{"compound": "In3Al2P5 (010)", "space_group": "C2/m", "system": "thickness t = 3.7 Å", "method": "DFT (PBEsol)", "electron affinity [eV]": 4.67}
{"compound": "YInSe3", "space_group": "R3c", "system": "(11-20) surface, 3.5 Å film", "method": "HSE06 hybrid DFT", "electron affinity [eV]": 3.56}
{"compound": "CaYSe2F (100)", "space_group": "P4/nmm", "system": "thickness t = 5.9 Å", "method": "DFT (PBEsol)", "remark": "doubtful: the cell's symmetry or starting geometry may have kept it from a lower structure", "electron affinity [eV]": 4.75}
{"compound": "MnGeCl4", "space_group": "C2/m", "system": "2D sheet, N = 2 layers", "method": "rVV10", "electron affinity [eV]": 4.59}
{"compound": "PbTiO3 (lead titanium oxide)", "space_group": "C2/m", "system": "(010) facet, thickness t = 7.6 Å", "method": "HSE06 hybrid DFT", "electron affinity [eV]": 2.07}
{"compound": "LaH2I", "space_group": "P-3m1", "system": "2D sheet, number of layers: 1", "method": "HSE06+D3", "electron affinity [eV]": 3.43}
{"compound": "SmSeO3Cl (010)", "space_group": "Pnma", "system": "thickness t = 3.6 Å", "method": "HSE06 hybrid DFT", "electron affinity [eV]": 4.44}
{"compound": "BeHgS2 (010)", "space_group": "Pmn21", "system": "thickness t = 22.9 Å", "method": "TM", "electron affinity [eV]": 4.17}
{"compound": "FrGaSSe (100)", "space_group": "P-1", "system": "thickness t = 16.6 Å", "method": "HLE16", "electron affinity [eV]": 3.11}
{"compound": "CaTlTeI", "space_group": "R3m", "system": "sheet, 2 layers", "method": "r2SCAN+rVV10", "remark": "doubtful", "electron affinity [eV]": 5.22}
{"compound": "LaTiO3 (lanthanum titanium trioxide)", "space_group": "C2/m", "system": "(100) facet, thickness t = 13.1 Å", "method": "HISS+SOC", "remark": "doubtful", "electron affinity [eV]": 1.34}
{"compound": "HgTeCl", "space_group": "P-1", "system": "2D sheet, N = 3 layers", "method": "rVV10", "electron affinity [eV]": 4.90}
{"compound": "MnNbO4 (100)", "space_group": "I-4m2", "system": "thickness t = 3.9 Å", "method": "AM05", "electron affinity [eV]": 5.21}
{"compound": "WMoS3Se", "space_group": "P2/m", "system": "2D sheet, N = 2 layers", "method": "r2SCAN+D3(BJ)", "electron affinity [eV]": 4.41}
{"compound": "Pb3Se2Te (11-20)", "space_group": "P-3m1", "system": "thickness t = 8.8 Å", "method": "r2SCAN+rVV10", "electron affinity [eV]": 3.61}
{"compound": "RuAsSe (110)", "space_group": "P21/c", "system": "thickness t = 8.2 Å", "method": "HSE06 hybrid DFT", "electron affinity [eV]": 4.62}
{"compound": "HfSn2SiO8", "space_group": "Immm", "system": "(010) surface, 9.8 Å film", "method": "r2SCAN meta-GGA", "electron affinity [eV]": 5.23}
{"compound": "ZrS2 (zirconium disulphide)", "system": "2D sheet", "method": "HISS", "electron affinity [eV]": 5.02}
{"compound": "CsAuTe", "space_group": "Pmma", "system": "(001) surface, 7.3 Å film", "method": "r2SCAN meta-GGA", "electron affinity [eV]": 1.93}
{"compound": "MgSnN2 (magnesium tin nitride)", "system": "(100)-cut slab, film thickness ca. 9 Å, Miller–Bravais indices {10-10} in the hexagonal parent, Ge substitution at the outermost Sn positions", "method": "DFT (PBEsol)", "electron affinity [eV]": 4.18}
{"compound": "CsIO3 (caesium iodate)", "space_group": "Pmn21", "system": "(110) facet, thickness t = 15.0 Å", "method": "DFT (PBEsol)", "electron affinity [eV]": 2.84}
{"compound": "PbO (plumbous oxide)", "space_group": "P63mc", "system": "2D sheet, number of layers: 1", "method": "r2SCAN meta-GGA", "electron affinity [eV]": 2.04}
{"compound": "Bi2Sb4SeTe8", "space_group": "Cm", "system": "2D sheet, number of layers: 1", "method": "HSE06+D3", "remark": "doubtful", "electron affinity [eV]": 4.17}
{"compound": "Li3SbO4 (lithium orthoantimonate)", "space_group": "P2/c", "system": "(110) facet, thickness t = 7.6 Å", "method": "DFT-LDA", "electron affinity [eV]": 3.40}
{"compound": "W2Se3Te", "space_group": "Pm", "system": "2D sheet, number of layers: 1", "method": "rev-vdW-DF2", "remark": "doubtful", "electron affinity [eV]": 5.16}
{"compound": "Mg2Pb2SnS5 (11-20)", "space_group": "R-3m", "system": "thickness t = 3.9 Å", "method": "TASK", "electron affinity [eV]": 2.07}
{"compound": "SnGe (10-10)", "space_group": "P63mc", "system": "H-terminated 11.2 Å slab", "method": "HSE12s", "remark": "doubtful: this k-mesh is coarse for a metal", "electron affinity [eV]": 3.74}
{"compound": "MnFe2F8 (101)", "space_group": "I-42m", "system": "thickness t = 8.7 Å", "method": "HSE06 hybrid DFT", "remark": "not the ground state", "electron affinity [eV]": 6.42}
{"compound": "powellite (calcium molybdenum oxide)", "system": "(001) facet, thickness t = 8.5 Å", "method": "DFT (PBEsol)", "electron affinity [eV]": 4.06}
{"compound": "ErSCl", "space_group": "Pmmn", "system": "2D sheet, N = 2 layers", "method": "rVV10", "electron affinity [eV]": 6.50}
{"compound": "HfSSe", "space_group": "C2/c", "system": "sheet, 1 layer", "method": "rev-vdW-DF2", "electron affinity [eV]": 5.21}
{"compound": "trigonal tellurium (0001)", "system": "thickness t = 11.9 Å", "method": "BLYP", "electron affinity [eV]": 4.63, "experiment": "Te (P3121): electron affinity = 4.6 eV"}